Compound & Symmetry & System & Functional & Remark & Result & experiment \\
\hline
Al3B3N5P & P-6m2 & - & LDA & - & computed minimum vertical band gap 0.150 eV & - \\
CaF2 & Fm-3m & - & HSE06@PBE & - & computed electronic band gap 9.54 eV & band gap 12.1 eV \\
SnO2 (tin oxide) & - & free-standing 2D crystal & PBEsol & - & cell length a 3.186 angstrom; mean nearest-neighbor separation 2.096 angstrom; vertical distance between the top and bottom atoms 2.007 angstrom; minimum first-shell coordination distance d_min of Sn 2.096 angstrom; longest Sn bond length in the first coordination shell 2.096 angstrom & - \\
HfZr2Nb2N5 (hafnium zirconium niobium nitride) & I4mm & at 5 GPa & PBEsol & - & (V − V0)/V0 -1.625 % & - \\
BiBa2NbO6 (bismuth barium niobium oxide) & P4/mmm & - & r2SCAN & - & ΔEf -2.55 eV/atom & - \\
T1-phase NaNbO3 & Cmcm & - & SevenNet-0 (machine-learned potential) & - & ΔE (vs. Pm-3m phase) -18.60 meV/atom & - \\
HfWSe4 (hafnium tungsten selenide) & - & free-standing 2D crystal & PBE & doubtful & density of electronic states g(E) within roughly 0.2 eV on either side of the Fermi level 0.515 states/eV per atom & - \\
MoSeS & P-3m1 & ε_biax = -1.6% in the (0001) plane & r2SCAN+D3(BJ) & - & strain energy 8.470 meV/atom; ⟨σ∥⟩ (tension positive) -4.374 GPa & - \\
Sm2FeGe3 (samarium iron germanide) & P6/mmm & - & PBE & - & ΔEf -0.61 eV/atom & - \\
YSc4In3N8 (yttrium scandium indium nitride) & Pm & (001)-plane biaxial strain: +2%, cell clamped out of plane & PBEsol & - & effective mass of electrons 0.34 m_e & - \\
TiPt2NiSi4 (titanium platinum nickel silicide) & Pm & [010] axis strained uniaxially by -1% & PBE & - & cell length a 5.529 angstrom; b lattice parameter 3.472 angstrom; unit cell dimension c 6.146 angstrom; mass per unit volume 8.571 g/cc; mean nearest-neighbor separation 2.427 angstrom; minimum first-shell coordination distance d_min of Pt 2.427 angstrom & - \\
Mn-Fe-Ni compound MnFeNi6 & P4/mmm & (001)-plane biaxial strain: +1%, cell clamped out of plane & SCAN & - & computed electronic band gap 0.00 eV & - \\
Nb2MnSi6 (niobium manganese silicide) & C222 & ε_biax = +3% in the (001) plane & PBE & - & density of electronic states g(E) within roughly 0.2 eV on either side of the Fermi level 0.247 states/eV per atom; spin polarization around the Fermi energy -37.77 %; maximum site-projected spin moment 1.162 μ_B; strain energy 24.42 meV/atom; ⟨σ∥⟩ (tension positive) 9.013 GPa & - \\
orthorhombic perovskite BaTiO3 & - & - & HSEsol & - & computed electronic band gap 3.77 eV & BaTiO3 (P4mm): band gap 3.3 eV \\
NbMo2S3Se3 & P3m1 & - & GFN1-xTB (tight binding) & - & volume 18.0 A^3/atom & - \\
hexagonal close-packed Lu & - & [0001] axis strained uniaxially by -2.25% & r2SCAN & - & density of electronic states g(E) within roughly 0.2 eV on either side of the Fermi level 1.583 states/eV per atom; Fermi-surface average of vF 3.219 10⁵ m/s; uniaxial stress (tension positive) -2.125 GPa & - \\